Relaxed structures from a DFT study of these cases:
- a 2-atom Re cluster on hydroxylated α-Al2O3(0001), with 15.3 bridging OH per nm²
- a single Re adatom on hydroxylated α-Al2O3(0001), with 15.3 bridging OH per nm²
- a 3-atom Re cluster on hydroxylated α-Al2O3(0001), with 15.3 bridging OH per nm²
- a 4-atom Re cluster on hydroxylated α-Al2O3(0001), with 15.3 bridging OH per nm²
- a 5-atom Re cluster on hydroxylated α-Al2O3(0001), with 15.3 bridging OH per nm²
- a 6-atom Re cluster on hydroxylated α-Al2O3(0001), with 15.3 bridging OH per nm²

They can include metastable forms and reference structures, such as a clean host or a free molecule. Learned potentials proposed many of the starting structures, and made any amorphous part.

A slab (Al49H21O84Re3, net moment 3 μB), relaxed in r2SCAN+rVV10 with the first 35 atoms held:
157
Lattice="12.5758 0 0 -6.2879 10.891 0 0 0 26" pbc="T T F"
Al 0.001 0 2
Al 8.085 1.556 2
Al 3.594 3.112 2
Al -0.897 4.668 2
Al 7.187 6.224 2
Al 2.696 7.78 2
Al -1.796 9.336 2
O 11.002 0.59 2.137
O 1.299 1.069 2.137
O 3.871 1.453 2.137
O 6.511 2.146 2.137
O 9.383 2.625 2.137
O -0.621 3.009 2.137
O 2.019 3.702 2.137
O 4.892 4.181 2.137
O 7.464 4.565 2.137
O -2.472 5.258 2.137
O 0.401 5.737 2.137
O 2.972 6.121 2.137
O 5.612 6.814 2.137
O -4.091 7.293 2.137
O -1.519 7.677 2.137
O 1.121 8.369 2.137
O 3.994 8.848 2.137
O 6.565 9.233 2.137
O -3.37 9.925 2.137
O -0.498 10.404 2.137
O 2.074 10.788 2.137
Al 5.39 1.038 3.002
Al 0.899 2.594 3.002
Al 8.984 4.149 3.002
Al 4.492 5.705 3.002
Al 0.001 7.261 3.002
Al -4.49 8.817 3.002
Al 3.594 10.373 3.002
Al 2.694 0.52 3.286
Al 10.783 2.073 3.282
Al 6.289 3.63 3.28
Al 1.797 5.186 3.281
Al -2.693 6.742 3.28
Al 5.392 8.301 3.281
Al 0.897 9.855 3.278
O 4.272 0.068 4.279
O 6.786 0.559 4.274
O 9.6 0.93 4.277
O -0.211 1.621 4.284
O 2.3 2.119 4.286
O 5.107 2.492 4.279
O 7.873 3.175 4.276
O 10.387 3.669 4.276
O 0.621 4.046 4.285
O 3.378 4.734 4.28
O 5.888 5.229 4.279
O 8.706 5.603 4.277
O -1.114 6.286 4.282
O 1.394 6.783 4.273
O 4.208 7.154 4.28
O 6.974 7.84 4.284
O -3.094 8.333 4.285
O -0.294 8.71 4.28
O 2.472 9.404 4.267
O 4.999 9.894 4.277
O -4.776 10.263 4.287
Al 8.086 1.553 5.149
Al 7.192 6.217 5.14
Al 2.687 7.785 5.133
Al 0.003 0.001 5.171
Al 3.598 3.117 5.158
Al -0.892 4.661 5.153
Al -1.804 9.341 5.155
Al 5.388 1.04 5.607
Al 0.91 2.586 5.627
Al 8.995 4.135 5.607
Al 4.486 5.713 5.609
Al -0.013 7.262 5.605
Al -4.489 8.815 5.621
Al 3.593 10.384 5.604
O 7.472 4.784 6.431
O 3.789 8.747 6.418
O 8.355 0.129 6.454
O 11.203 0.454 6.469
O 1.124 0.952 6.474
O 3.877 1.681 6.463
O 6.698 2.033 6.46
O 9.219 2.505 6.456
O -0.61 3.225 6.471
O 2.215 3.603 6.495
O 4.702 4.085 6.472
O -2.282 5.132 6.465
O 0.204 5.634 6.472
O 2.945 6.334 6.455
O 5.812 6.714 6.478
O 8.296 7.189 6.503
O -1.531 7.881 6.48
O 1.286 8.265 6.453
O 6.573 9.419 6.493
O -3.182 9.8 6.476
O -0.691 10.296 6.454
Al 2.718 0.533 7.413
Al 10.807 2.039 7.399
Al 6.312 3.62 7.378
Al 1.766 5.201 7.386
Al -2.683 6.716 7.4
Al 5.343 8.306 7.362
Al 0.886 9.885 7.378
Al 8.098 1.58 7.721
Al 3.611 3.114 7.736
Al -0.926 4.644 7.729
Al 7.195 6.195 7.697
Al 2.649 7.831 7.686
Al -1.803 9.315 7.725
Al -6.262 10.87 7.772
H 3.945 5.384 8.401
O 6.066 5.09 8.526
O 8.733 5.745 8.549
O 4.188 7.351 8.466
O 6.883 0.518 8.592
O 9.617 1.066 8.562
O -0.412 1.517 8.619
O 2.47 2.04 8.603
O 5.14 2.799 8.632
O 7.694 3.098 8.588
O 10.538 3.52 8.612
H 8.439 3.716 8.643
O 0.641 4.251 8.588
O -1.332 6.173 8.637
O 1.512 6.725 8.621
O -2.978 8.231 8.648
O -0.261 9.01 8.613
O 2.261 9.358 8.574
O 5.18 9.729 8.592
H 3.011 9.973 8.631
O -4.713 10.558 8.63
O -2.2 10.846 8.604
H 4.939 0.408 8.65
H 0.354 2.11 8.687
O 3.253 4.727 8.653
H -0.495 6.655 8.66
O 6.782 7.629 8.832
H 7.623 8.112 8.898
H 5.526 2.011 9.018
H 0.179 8.24 8.979
H -4.302 9.775 8.998
H 7.143 0.14 9.437
H 6.235 4.752 9.423
H 9.781 1.275 9.482
H 2.681 1.711 9.48
H -1.691 3.258 9.468
H 0.781 4.489 9.508
H 8.888 5.851 9.49
H 1.891 6.539 9.504
H 4.19 7.51 9.452
H -2.607 7.977 9.5
H 5.309 9.479 9.516
Re 4.003 5.167 10.741
Re 5.952 6.818 10.76
Re 4.026 7.084 11.808

A slab (Al49H21O84Re3, net moment 1 μB), relaxed in r2SCAN+rVV10 with the first 35 atoms held:
157
Lattice="12.5758 0 0 -6.2879 10.891 0 0 0 26" pbc="T T F"
Al 0.001 0 2
Al 8.085 1.556 2
Al 3.594 3.112 2
Al -0.897 4.668 2
Al 7.187 6.224 2
Al 2.696 7.78 2
Al -1.796 9.336 2
O 11.002 0.59 2.137
O 1.299 1.069 2.137
O 3.871 1.453 2.137
O 6.511 2.146 2.137
O 9.383 2.625 2.137
O -0.621 3.009 2.137
O 2.019 3.702 2.137
O 4.892 4.181 2.137
O 7.464 4.565 2.137
O -2.472 5.258 2.137
O 0.401 5.737 2.137
O 2.972 6.121 2.137
O 5.612 6.814 2.137
O -4.091 7.293 2.137
O -1.519 7.677 2.137
O 1.121 8.369 2.137
O 3.994 8.848 2.137
O 6.565 9.233 2.137
O -3.37 9.925 2.137
O -0.498 10.404 2.137
O 2.074 10.788 2.137
Al 5.39 1.038 3.002
Al 0.899 2.594 3.002
Al 8.984 4.149 3.002
Al 4.492 5.705 3.002
Al 0.001 7.261 3.002
Al -4.49 8.817 3.002
Al 3.594 10.373 3.002
Al 2.694 0.518 3.282
Al 10.779 2.073 3.279
Al 6.292 3.631 3.28
Al 1.799 5.187 3.278
Al -2.697 6.743 3.282
Al 5.391 8.297 3.284
Al 0.901 9.855 3.28
O 4.276 0.062 4.282
O 6.788 0.549 4.273
O 9.597 0.925 4.275
O -0.22 1.625 4.27
O 2.294 2.127 4.283
O 5.109 2.492 4.276
O 7.876 3.176 4.272
O 10.383 3.671 4.273
O 0.616 4.051 4.285
O 3.38 4.731 4.276
O 5.892 5.223 4.284
O 8.701 5.601 4.279
O -1.12 6.296 4.275
O 1.399 6.782 4.281
O 4.208 7.151 4.283
O 6.973 7.842 4.283
O -3.092 8.344 4.289
O -0.284 8.715 4.289
O 2.477 9.393 4.283
O 4.992 9.888 4.276
O -4.772 10.265 4.28
Al 12.57 0 5.144
Al 8.091 1.549 5.147
Al 3.604 3.114 5.147
Al -0.912 4.67 5.143
Al 7.194 6.222 5.162
Al 2.698 7.776 5.156
Al -1.798 9.341 5.161
Al 5.403 1.034 5.609
Al 0.894 2.6 5.608
Al 8.98 4.139 5.613
Al 4.503 5.704 5.615
Al -0.015 7.285 5.601
Al -4.494 8.812 5.62
Al 3.589 10.36 5.621
O 1.09 0.953 6.417
O 3.858 1.658 6.427
O 6.729 2.034 6.413
O 0.175 5.652 6.437
O 8.359 0.099 6.468
O 11.184 0.465 6.459
O 9.216 2.507 6.455
O -0.617 3.239 6.46
O 2.228 3.64 6.481
O 4.688 4.087 6.493
O 7.466 4.786 6.46
O -2.295 5.14 6.469
O 2.978 6.311 6.471
O 5.806 6.694 6.474
O 8.303 7.186 6.474
O -1.529 7.904 6.473
O 1.309 8.228 6.488
O 3.814 8.72 6.467
O 6.57 9.449 6.469
O -3.181 9.823 6.504
O -0.693 10.296 6.494
Al 2.647 0.532 7.338
Al 1.711 5.215 7.27
Al 10.787 2.059 7.392
Al 6.321 3.612 7.369
Al -2.702 6.736 7.401
Al 5.408 8.287 7.406
Al 0.92 9.83 7.43
Al 12.552 0.005 7.719
Al 8.08 1.556 7.718
Al 3.611 3.093 7.731
Al -0.937 4.674 7.725
Al 7.158 6.223 7.749
Al 2.712 7.774 7.74
Al -1.803 9.335 7.741
O 2.36 2.002 8.424
O 5.197 2.564 8.41
H 4.94 0.604 8.514
O 0.653 4.231 8.529
O 6.931 0.438 8.555
O 9.619 1.084 8.556
O -0.415 1.536 8.6
H 0.346 2.142 8.619
O 7.687 3.081 8.598
O -2.035 3.544 8.616
O 6.035 5.074 8.614
O 8.712 5.766 8.569
O -1.319 6.202 8.622
O 1.664 6.552 8.61
O 4.248 7.304 8.572
O 6.773 7.753 8.635
O -2.936 8.236 8.634
O -0.268 8.854 8.593
O 2.275 9.277 8.636
O 5.148 9.77 8.609
O -4.752 10.468 8.582
O 4.169 0.024 8.732
H 8.443 3.687 8.652
H -0.588 6.838 8.668
H 7.53 8.36 8.687
H 3.006 9.912 8.704
O 3.398 4.39 9.146
H 4.183 4.98 9.055
H 2.45 1.872 9.417
H 5.415 2.586 9.368
H 0.771 4.518 9.437
H 2.103 6.232 9.403
H 6.911 0.396 9.519
H 9.767 1.282 9.48
H -1.67 3.258 9.457
H 6.328 4.753 9.476
H 8.87 5.952 9.495
H 4.426 7.523 9.486
H -2.58 7.938 9.475
H -0.082 9.105 9.502
H 5.507 9.517 9.463
H -4.675 10.85 9.469
Re 3.968 0.833 10.788
Re 3.591 3.186 10.938
Re 5.407 2.208 11.781

A slab (Al49H21O84Re3, net moment 1 μB), relaxed in r2SCAN+rVV10 with the first 35 atoms held:
157
Lattice="12.5758 0 0 -6.2879 10.891 0 0 0 26" pbc="T T F"
Al 0.001 0 2
Al 8.085 1.556 2
Al 3.594 3.112 2
Al -0.897 4.668 2
Al 7.187 6.224 2
Al 2.696 7.78 2
Al -1.796 9.336 2
O 11.002 0.59 2.137
O 1.299 1.069 2.137
O 3.871 1.453 2.137
O 6.511 2.146 2.137
O 9.383 2.625 2.137
O -0.621 3.009 2.137
O 2.019 3.702 2.137
O 4.892 4.181 2.137
O 7.464 4.565 2.137
O -2.472 5.258 2.137
O 0.401 5.737 2.137
O 2.972 6.121 2.137
O 5.612 6.814 2.137
O -4.091 7.293 2.137
O -1.519 7.677 2.137
O 1.121 8.369 2.137
O 3.994 8.848 2.137
O 6.565 9.233 2.137
O -3.37 9.925 2.137
O -0.498 10.404 2.137
O 2.074 10.788 2.137
Al 5.39 1.038 3.002
Al 0.899 2.594 3.002
Al 8.984 4.149 3.002
Al 4.492 5.705 3.002
Al 0.001 7.261 3.002
Al -4.49 8.817 3.002
Al 3.594 10.373 3.002
Al 2.695 0.519 3.283
Al 10.781 2.074 3.282
Al 6.287 3.631 3.279
Al 1.796 5.186 3.282
Al -2.692 6.744 3.282
Al 5.391 8.3 3.282
Al 0.898 9.853 3.282
O 4.278 0.066 4.281
O 6.791 0.559 4.273
O 9.598 0.929 4.276
O -0.219 1.619 4.283
O 2.295 2.114 4.275
O 5.105 2.494 4.28
O 7.869 3.18 4.277
O 10.381 3.671 4.275
O 0.613 4.043 4.279
O 3.376 4.734 4.281
O 5.891 5.231 4.281
O 8.697 5.601 4.276
O -1.113 6.29 4.277
O 1.401 6.782 4.279
O 4.209 7.156 4.287
O 6.968 7.845 4.284
O -3.091 8.341 4.279
O -0.281 8.713 4.278
O 2.483 9.398 4.284
O 4.992 9.892 4.282
O -4.776 10.268 4.279
Al 8.09 1.552 5.135
Al 7.191 6.227 5.147
Al 0.002 -0.001 5.159
Al 3.583 3.108 5.153
Al -0.897 4.668 5.154
Al 2.691 7.778 5.156
Al -1.79 9.335 5.157
Al 5.384 1.032 5.611
Al 0.887 2.592 5.621
Al 8.992 4.148 5.599
Al 4.483 5.718 5.605
Al 0 7.263 5.613
Al -4.485 8.827 5.615
Al 3.595 10.364 5.619
O 6.707 2.038 6.443
O 8.356 0.105 6.464
O 11.181 0.469 6.477
O 1.112 0.964 6.469
O 3.873 1.688 6.46
O 9.194 2.508 6.455
O -0.636 3.23 6.469
O 2.203 3.587 6.467
O 4.702 4.101 6.466
O 7.463 4.794 6.465
O -2.29 5.157 6.451
O 0.206 5.627 6.46
O 2.969 6.337 6.477
O 5.798 6.689 6.496
O 8.309 7.189 6.461
O -1.511 7.909 6.463
O 1.309 8.256 6.469
O 3.817 8.728 6.481
O 6.568 9.455 6.466
O -3.182 9.822 6.468
O -0.677 10.301 6.469
Al 6.27 3.625 7.305
Al 2.7 0.53 7.402
Al 10.78 2.061 7.419
Al 1.764 5.168 7.388
Al -2.665 6.757 7.389
Al 5.409 8.298 7.392
Al 0.9 9.841 7.423
Al 12.556 0.021 7.734
Al 8.072 1.527 7.69
Al 3.587 3.143 7.74
Al -0.939 4.68 7.73
Al 7.225 6.262 7.719
Al 2.676 7.787 7.724
Al -1.814 9.37 7.732
H 8.627 3.656 8.376
O 5.16 2.714 8.528
O 7.767 3.181 8.516
O 10.461 3.57 8.549
O 4.073 0.002 8.622
O 6.922 0.472 8.585
O 9.583 1.119 8.591
O -0.437 1.535 8.626
O 2.466 2.014 8.617
O 0.594 4.195 8.558
O 3.122 4.654 8.631
O 8.748 5.785 8.565
O -1.312 6.214 8.615
O 1.524 6.668 8.586
H -0.548 6.814 8.649
O 4.223 7.257 8.619
O 6.768 7.76 8.619
O -2.944 8.235 8.596
O -0.279 8.894 8.584
O 2.279 9.299 8.632
O 5.137 9.759 8.607
O -4.766 10.445 8.576
H 4.829 0.613 8.65
H 0.292 2.173 8.681
O 6.217 5.082 8.742
H 3.709 5.419 8.67
H 7.511 8.385 8.68
H 3.006 9.94 8.694
H 5.414 5.532 9.028
H 7.128 0.394 9.525
H 9.68 1.371 9.517
H 2.83 1.755 9.468
H 5.4 2.829 9.479
H 10.49 3.43 9.507
H 0.769 4.367 9.483
H 8.91 5.982 9.494
H 1.784 6.431 9.478
H 4.321 7.638 9.496
H -2.613 7.972 9.458
H -0.107 9.143 9.493
H 5.493 9.529 9.469
H -4.602 10.687 9.488
Re 7.309 3.945 10.406
Re 7.075 2.412 12.012
Re 8.974 3.425 12.173

A slab (Al49H21O84Re3, net moment 3 μB), relaxed in PBEsol with the first 35 atoms held:
157
Lattice="12.5758 0 0 -6.2879 10.891 0 0 0 26" pbc="T T F"
Al 0.001 0 2
Al 8.085 1.556 2
Al 3.594 3.112 2
Al -0.897 4.668 2
Al 7.187 6.224 2
Al 2.696 7.78 2
Al -1.796 9.336 2
O 11.002 0.59 2.137
O 1.299 1.069 2.137
O 3.871 1.453 2.137
O 6.511 2.146 2.137
O 9.383 2.625 2.137
O -0.621 3.009 2.137
O 2.019 3.702 2.137
O 4.892 4.181 2.137
O 7.464 4.565 2.137
O -2.472 5.258 2.137
O 0.401 5.737 2.137
O 2.972 6.121 2.137
O 5.612 6.814 2.137
O -4.091 7.293 2.137
O -1.519 7.677 2.137
O 1.121 8.369 2.137
O 3.994 8.848 2.137
O 6.565 9.233 2.137
O -3.37 9.925 2.137
O -0.498 10.404 2.137
O 2.074 10.788 2.137
Al 5.39 1.038 3.002
Al 0.899 2.594 3.002
Al 8.984 4.149 3.002
Al 4.492 5.705 3.002
Al 0.001 7.261 3.002
Al -4.49 8.817 3.002
Al 3.594 10.373 3.002
Al 2.694 0.52 3.297
Al 10.784 2.073 3.293
Al 6.289 3.63 3.292
Al 1.797 5.185 3.293
Al -2.693 6.742 3.292
Al 5.392 8.301 3.293
Al 0.896 9.855 3.289
O 4.27 0.07 4.287
O 6.786 0.558 4.282
O 9.602 0.93 4.286
O -0.212 1.622 4.293
O 2.3 2.118 4.296
O 5.11 2.493 4.288
O 7.872 3.177 4.286
O 10.386 3.667 4.285
O 0.624 4.045 4.295
O 3.376 4.737 4.29
O 5.886 5.227 4.29
O 8.709 5.603 4.288
O -1.116 6.287 4.293
O 1.391 6.78 4.283
O 4.21 7.154 4.292
O 6.975 7.841 4.293
O -3.094 8.33 4.295
O -0.292 8.709 4.288
O 2.47 9.406 4.276
O 4.998 9.892 4.286
O -4.772 10.262 4.296
Al 2.684 7.784 5.146
Al 0.006 0 5.184
Al 8.085 1.554 5.162
Al 3.599 3.119 5.172
Al -0.892 4.658 5.167
Al 7.193 6.216 5.156
Al -1.804 9.342 5.166
Al 5.388 1.041 5.617
Al 0.913 2.585 5.64
Al 8.993 4.133 5.621
Al 4.486 5.713 5.625
Al -0.016 7.259 5.618
Al -4.487 8.811 5.632
Al 3.592 10.387 5.613
O 7.468 4.785 6.45
O 3.785 8.748 6.431
O 8.352 0.132 6.471
O 11.207 0.447 6.49
O 1.128 0.949 6.489
O 3.878 1.682 6.479
O 6.699 2.034 6.479
O 9.224 2.502 6.473
O -0.608 3.223 6.489
O 2.216 3.604 6.518
O 4.7 4.083 6.488
O -2.282 5.126 6.486
O 0.2 5.634 6.494
O 2.94 6.336 6.476
O 5.818 6.722 6.495
O 8.297 7.189 6.53
O -1.535 7.877 6.501
O 1.283 8.266 6.471
O 6.576 9.416 6.508
O -3.18 9.798 6.495
O -0.691 10.294 6.465
Al 2.726 0.533 7.435
Al 10.813 2.029 7.42
Al 6.312 3.619 7.413
Al 1.762 5.203 7.409
Al -2.682 6.708 7.425
Al 5.335 8.31 7.366
Al 0.881 9.887 7.394
Al 8.099 1.583 7.745
Al 7.193 6.193 7.732
Al 2.648 7.842 7.716
Al -1.8 9.309 7.749
Al 3.615 3.113 7.763
Al -0.93 4.637 7.758
Al -6.247 10.862 7.801
H 3.951 5.428 8.424
O 6.043 5.09 8.539
O 4.195 7.335 8.478
O 6.854 0.528 8.621
O 9.619 1.038 8.589
O 2.461 2.036 8.635
O 7.702 3.101 8.617
O 10.539 3.5 8.65
O 0.646 4.247 8.62
O 8.741 5.714 8.574
O -0.254 8.998 8.646
O 2.263 9.381 8.596
O 5.19 9.711 8.62
H 3.013 10.023 8.636
O -2.181 10.848 8.631
H 4.988 0.388 8.659
O -0.399 1.515 8.652
H 0.387 2.108 8.702
O 5.143 2.791 8.671
H 8.448 3.742 8.666
O 3.259 4.743 8.686
O -1.333 6.173 8.675
H -0.47 6.637 8.699
O 1.495 6.743 8.666
O -3 8.23 8.687
O -4.693 10.542 8.663
O 6.823 7.607 8.931
H 0.217 8.187 8.917
H -4.281 9.692 8.899
H 5.55 1.966 8.989
H 7.712 8.038 9.003
H 7.126 0.113 9.459
H 9.78 1.289 9.51
H 2.715 1.674 9.5
H -1.631 3.204 9.481
H 0.79 4.515 9.543
H 6.15 4.807 9.485
H 8.873 5.855 9.525
H 4.228 7.463 9.488
H -2.592 7.972 9.535
H 5.346 9.415 9.54
H 1.912 6.55 9.55
Re 3.997 5.16 10.735
Re 5.96 6.798 10.784
Re 4.012 7.074 11.8

A slab (Al49H21O84Re3, net moment 3 μB), relaxed in rev-vdW-DF2 with the first 35 atoms held:
157
Lattice="12.5758 0 0 -6.2879 10.891 0 0 0 26" pbc="T T F"
Al 0.001 0 2
Al 8.085 1.556 2
Al 3.594 3.112 2
Al -0.897 4.668 2
Al 7.187 6.224 2
Al 2.696 7.78 2
Al -1.796 9.336 2
O 11.002 0.59 2.137
O 1.299 1.069 2.137
O 3.871 1.453 2.137
O 6.511 2.146 2.137
O 9.383 2.625 2.137
O -0.621 3.009 2.137
O 2.019 3.702 2.137
O 4.892 4.181 2.137
O 7.464 4.565 2.137
O -2.472 5.258 2.137
O 0.401 5.737 2.137
O 2.972 6.121 2.137
O 5.612 6.814 2.137
O -4.091 7.293 2.137
O -1.519 7.677 2.137
O 1.121 8.369 2.137
O 3.994 8.848 2.137
O 6.565 9.233 2.137
O -3.37 9.925 2.137
O -0.498 10.404 2.137
O 2.074 10.788 2.137
Al 5.39 1.038 3.002
Al 0.899 2.594 3.002
Al 8.984 4.149 3.002
Al 4.492 5.705 3.002
Al 0.001 7.261 3.002
Al -4.49 8.817 3.002
Al 3.594 10.373 3.002
Al 2.694 0.52 3.306
Al 10.784 2.073 3.301
Al 6.289 3.63 3.3
Al 1.797 5.185 3.301
Al -2.693 6.742 3.3
Al 5.392 8.3 3.301
Al 0.896 9.855 3.297
O 4.27 0.069 4.298
O 6.787 0.558 4.292
O 9.601 0.932 4.296
O -0.213 1.621 4.303
O 2.3 2.117 4.305
O 5.109 2.494 4.298
O 7.872 3.176 4.296
O 10.387 3.667 4.295
O 0.623 4.046 4.304
O 3.375 4.735 4.299
O 5.888 5.227 4.3
O 8.707 5.605 4.297
O -1.116 6.287 4.302
O 1.393 6.781 4.291
O 4.209 7.155 4.301
O 6.973 7.84 4.304
O -3.093 8.331 4.305
O -0.293 8.711 4.298
O 2.47 9.405 4.285
O 4.999 9.892 4.296
O -4.774 10.264 4.306
Al 0.005 0.002 5.198
Al 8.085 1.554 5.177
Al 3.598 3.118 5.188
Al -0.891 4.66 5.181
Al 7.193 6.216 5.171
Al 2.684 7.784 5.159
Al -1.803 9.342 5.182
Al 5.388 1.042 5.635
Al 8.995 4.135 5.636
Al 4.485 5.713 5.64
Al -0.015 7.26 5.634
Al -4.487 8.813 5.649
Al 3.592 10.387 5.629
Al 0.912 2.585 5.656
O 8.353 0.13 6.493
O 11.204 0.451 6.508
O 1.128 0.95 6.51
O 3.876 1.68 6.5
O 6.699 2.036 6.499
O 9.224 2.504 6.495
O -0.611 3.221 6.509
O 2.215 3.603 6.536
O 4.704 4.086 6.508
O 7.471 4.785 6.47
O -2.282 5.13 6.504
O 0.205 5.633 6.511
O 2.939 6.334 6.492
O 5.815 6.718 6.52
O -1.533 7.878 6.522
O 1.282 8.267 6.492
O 3.787 8.747 6.451
O 6.574 9.415 6.53
O -3.182 9.803 6.516
O -0.687 10.297 6.49
O 8.299 7.191 6.551
Al 10.813 2.032 7.447
Al 6.312 3.624 7.426
Al 1.766 5.198 7.435
Al 5.334 8.308 7.392
Al 0.885 9.886 7.424
Al 2.722 0.537 7.461
Al -2.681 6.712 7.45
Al 2.646 7.834 7.737
Al 8.1 1.584 7.773
Al 3.617 3.119 7.794
Al -0.929 4.639 7.782
Al 7.194 6.199 7.763
Al -1.801 9.313 7.776
Al -6.254 10.862 7.826
H 3.949 5.43 8.484
O 4.192 7.326 8.507
O 9.62 1.044 8.621
O 7.705 3.107 8.648
O 0.642 4.238 8.647
O 6.053 5.09 8.588
O 8.742 5.721 8.606
O 2.268 9.368 8.63
O 5.18 9.714 8.649
H 4.968 0.399 8.719
O 6.867 0.528 8.655
O -0.402 1.513 8.681
O 2.462 2.042 8.665
O 5.148 2.792 8.695
O 10.53 3.511 8.673
H 8.459 3.734 8.7
O 3.258 4.741 8.716
O -1.328 6.173 8.702
H -0.473 6.643 8.734
O 1.494 6.735 8.685
O -2.991 8.234 8.716
O -0.258 9.005 8.677
H 3.022 9.996 8.685
O -4.703 10.544 8.694
O -2.19 10.848 8.664
H 0.376 2.11 8.751
H 5.546 1.974 9.033
O 6.804 7.61 8.952
H 7.671 8.069 9.041
H 0.195 8.21 9.005
H -4.288 9.712 8.97
H 7.137 0.137 9.504
H 9.782 1.273 9.548
H 2.694 1.695 9.542
H -1.682 3.245 9.533
H 6.25 4.73 9.481
H 4.223 7.487 9.503
H 0.777 4.494 9.574
H 8.886 5.862 9.556
H 1.886 6.546 9.578
H -2.597 7.989 9.574
H 5.331 9.447 9.576
Re 3.952 5.179 10.839
Re 5.924 6.823 10.87
Re 3.963 7.116 11.883

A slab (Al49H21O84Re3, net moment 1 μB), relaxed in PBEsol with the first 35 atoms held:
157
Lattice="12.5758 0 0 -6.2879 10.891 0 0 0 26" pbc="T T F"
Al 0.001 0 2
Al 8.085 1.556 2
Al 3.594 3.112 2
Al -0.897 4.668 2
Al 7.187 6.224 2
Al 2.696 7.78 2
Al -1.796 9.336 2
O 11.002 0.59 2.137
O 1.299 1.069 2.137
O 3.871 1.453 2.137
O 6.511 2.146 2.137
O 9.383 2.625 2.137
O -0.621 3.009 2.137
O 2.019 3.702 2.137
O 4.892 4.181 2.137
O 7.464 4.565 2.137
O -2.472 5.258 2.137
O 0.401 5.737 2.137
O 2.972 6.121 2.137
O 5.612 6.814 2.137
O -4.091 7.293 2.137
O -1.519 7.677 2.137
O 1.121 8.369 2.137
O 3.994 8.848 2.137
O 6.565 9.233 2.137
O -3.37 9.925 2.137
O -0.498 10.404 2.137
O 2.074 10.788 2.137
Al 5.39 1.038 3.002
Al 0.899 2.594 3.002
Al 8.984 4.149 3.002
Al 4.492 5.705 3.002
Al 0.001 7.261 3.002
Al -4.49 8.817 3.002
Al 3.594 10.373 3.002
Al 2.695 0.519 3.294
Al 10.782 2.074 3.293
Al 6.287 3.631 3.29
Al 1.795 5.186 3.294
Al -2.692 6.744 3.293
Al 5.391 8.3 3.293
Al 0.898 9.853 3.292
O 4.277 0.069 4.29
O 6.79 0.557 4.281
O 9.602 0.927 4.286
O -0.221 1.622 4.293
O 2.292 2.112 4.285
O 5.108 2.494 4.29
O 7.868 3.183 4.287
O 10.38 3.669 4.285
O 0.614 4.043 4.29
O 3.375 4.736 4.291
O 5.889 5.228 4.291
O 8.7 5.6 4.285
O -1.114 6.293 4.286
O 1.4 6.779 4.288
O 4.212 7.156 4.296
O 6.966 7.848 4.294
O -3.092 8.339 4.288
O -0.278 8.713 4.287
O 2.482 9.399 4.294
O 4.991 9.889 4.293
O -4.773 10.268 4.288
Al 8.091 1.552 5.145
Al 0.002 0 5.171
Al 3.582 3.107 5.166
Al -0.899 4.669 5.167
Al 7.191 6.227 5.16
Al 2.69 7.777 5.168
Al -1.789 9.336 5.17
Al 5.385 1.033 5.624
Al 0.884 2.593 5.634
Al 8.991 4.148 5.612
Al 4.483 5.718 5.617
Al 0 7.263 5.624
Al -4.484 8.827 5.626
Al 3.595 10.361 5.631
O 8.354 0.101 6.483
O 11.179 0.468 6.498
O 1.112 0.964 6.487
O 3.873 1.691 6.475
O 6.711 2.039 6.456
O 9.194 2.504 6.473
O -0.643 3.231 6.49
O 2.203 3.587 6.486
O 4.701 4.102 6.486
O 7.459 4.795 6.481
O -2.29 5.16 6.466
O 0.206 5.625 6.476
O 2.966 6.336 6.494
O 5.8 6.686 6.519
O 8.312 7.188 6.475
O -1.511 7.913 6.479
O 1.309 8.254 6.488
O 3.82 8.723 6.499
O 6.569 9.457 6.483
O -3.181 9.824 6.486
O -0.674 10.3 6.487
Al 6.272 3.624 7.324
Al 2.701 0.534 7.42
Al 10.778 2.057 7.447
Al 1.76 5.166 7.409
Al -2.662 6.762 7.412
Al 5.413 8.297 7.411
Al 0.9 9.836 7.452
Al 8.071 1.52 7.709
Al 7.231 6.263 7.747
Al 2.676 7.785 7.748
Al 12.554 0.023 7.761
Al 3.587 3.15 7.769
Al -0.946 4.682 7.756
Al -1.816 9.374 7.759
H 8.689 3.65 8.406
O 7.787 3.19 8.538
O 6.903 0.476 8.611
H 4.854 0.63 8.65
O 9.581 1.102 8.625
O 5.168 2.706 8.552
O 10.426 3.575 8.574
O 0.591 4.175 8.586
O 8.76 5.78 8.576
O -1.302 6.224 8.647
O 1.51 6.667 8.617
O 4.227 7.229 8.649
O 6.774 7.769 8.649
O -2.953 8.239 8.628
O -0.278 8.881 8.617
O 5.132 9.751 8.642
O -4.763 10.434 8.605
O 4.08 0.016 8.652
O -0.436 1.544 8.655
O 2.467 2.014 8.656
H 0.298 2.201 8.698
O 3.126 4.671 8.663
H 3.711 5.461 8.668
H -0.519 6.824 8.667
H 7.535 8.399 8.697
O 2.285 9.3 8.664
H 3.019 9.957 8.718
O 6.232 5.078 8.802
H 5.412 5.532 9.077
H 2.894 1.712 9.476
H 5.444 2.828 9.515
H 10.417 3.45 9.55
H 0.765 4.379 9.515
H 8.9 5.906 9.534
H 1.815 6.399 9.497
H 4.326 7.638 9.525
H -2.58 7.927 9.469
H -0.103 9.169 9.524
H 5.549 9.485 9.479
H -4.601 10.721 9.515
H 7.09 0.445 9.572
H 9.669 1.394 9.553
Re 7.307 3.902 10.404
Re 7.02 2.335 12.014
Re 8.886 3.357 12.176
